Calculated properties

crystal	space group	method	result
monoclinic CrPd4Au	C2/m	DFT-r2SCAN	states at the Fermi level per eV per atom of its element (Cr 3d) 1.64; states at the Fermi level per eV per atom of its element (Pd 4d) 0.80; states at the Fermi level per eV per atom of its element (Au 5d) 0.26
monoclinic Ba2SrIr3O12	Cm	DFT-r2SCAN	states at the Fermi level per eV per atom of its element (Ba 5d) 0.062; states at the Fermi level per eV per atom of its element (Sr 4d) 0.040; states at the Fermi level per eV per atom of its element (Ir 5d) 0.90; states at the Fermi level per eV per atom of its element (O 2p) 0.27
Mg2NiRh	P4/mmm	DFT-r2SCAN	states at the Fermi level per eV per atom of its element (Ni 3d) 0.48; states at the Fermi level per eV per atom of its element (Rh 4d) 0.43
orthorhombic CaAgAu3	Cmcm	DFT-r2SCAN	states at the Fermi level per eV per atom of its element (Ca 3d) 0.26; states at the Fermi level per eV per atom of its element (Ag 4d) 0.052; states at the Fermi level per eV per atom of its element (Au 5d) 0.050
La2Mg3Rh2	C2/m	DFT-r2SCAN	states at the Fermi level per eV per atom of its element (La 5d) 0.78; states at the Fermi level per eV per atom of its element (La 4f) 0.066; states at the Fermi level per eV per atom of its element (Rh 4d) 0.27
orthorhombic Sr2Pd2Al	Fdd2	DFT-r2SCAN	states at the Fermi level per eV per atom of its element (Sr 4d) 0.42; states at the Fermi level per eV per atom of its element (Pd 4d) 0.19; states at the Fermi level per eV per atom of its element (Al 3p) 1.06
orthorhombic Ba3Mg2Ga2	Pbcm	DFT-r2SCAN	states at the Fermi level per eV per atom of its element (Ba 5d) 0.43; states at the Fermi level per eV per atom of its element (Ga 4s) 0.010; states at the Fermi level per eV per atom of its element (Ga 4p) 0.46
orthorhombic V2Pd8Cu	Immm	DFT-r2SCAN	states at the Fermi level per eV per atom of its element (V 3d) 1.39; states at the Fermi level per eV per atom of its element (Pd 4d) 0.25; states at the Fermi level per eV per atom of its element (Cu 3d) 0.14
monoclinic Sc3Te2Se2	C2/m	r²SCAN+rVV10	states at the Fermi level per eV per atom of its element (Sc 3d) 0.82; states at the Fermi level per eV per atom of its element (Te 5s) 0.003; states at the Fermi level per eV per atom of its element (Te 5p) 0.063; states at the Fermi level per eV per atom of its element (Se 4p) 0.061
SmPt3B	P4mm	DFT-r2SCAN	states at the Fermi level per eV per atom of its element (Sm 5d) 0.18; states at the Fermi level per eV per atom of its element (Pt 5d) 0.059; states at the Fermi level per eV per atom of its element (B 2p) 0.10
trigonal Ca2Au6Sn	P-3m1	DFT-r2SCAN	states at the Fermi level per eV per atom of its element (Ca 3d) 0.26; states at the Fermi level per eV per atom of its element (Au 5d) 0.062; states at the Fermi level per eV per atom of its element (Sn 5s) 0.11; states at the Fermi level per eV per atom of its element (Sn 5p) 0.43
orthorhombic La4BiNTe	Cmcm	r²SCAN+rVV10	states at the Fermi level per eV per atom of its element (La 5d) 0.81; states at the Fermi level per eV per atom of its element (La 4f) 0.087; states at the Fermi level per eV per atom of its element (Bi 6s) 0.007; states at the Fermi level per eV per atom of its element (Bi 6p) 0.083; states at the Fermi level per eV per atom of its element (N 2p) 0.13; states at the Fermi level per eV per atom of its element (Te 5s) 0.016